DFT results

Compound; Space group; Functional; Result
ordered AgGa0.5Al0.5O2; P-3m1; DFT (PBEsol); "Voigt–Reuss–Hill shear modulus 55.73 GPa; E_VRH 150.1 GPa; single-crystal elastic constant C11 269.9 GPa; single-crystal elastic constant C12 88.19 GPa; single-crystal elastic constant C13 80.02 GPa"
Lu2CuAl3; P3m1; DFT (PBEsol); formation enthalpy -0.41 eV atom⁻¹